First-principles data

transition-state theory on rev-vdW-DF2//r2SCAN+rVV10 run on dried amorphous SiO₂ surface exposing strained Si sites (free OH density 1.4 nm⁻²), reaction MoO2Cl2 → MoO2Cl2* (in which the surface's O-Si bond parts) at a full inhibitor layer of (dimethylamino)trimethylsilane (bound by SiMe3(NMe2) → SiC3H9* + C2H6N*; 0.7 per nm²), 1.45 nm² surface unit cell, gas-phase pressure of 10 Pa (remark: not checked against measurements; an unconfirmed saddle; one patch of a glass that a learned potential made; the slab has a lower form; with estimated vibrations) finished: Arrhenius activation energy referenced to the adsorbed state at 400 °C = 0.86 eV, log10(k/s⁻¹) from the adsorbed state at 400 °C = 5.9, log10 of the reverse rate constant in s⁻¹ at 400 °C = 2.2, log10 of the forward turnover frequency in s⁻¹ at 400 °C, neglecting the reverse reaction = -1.8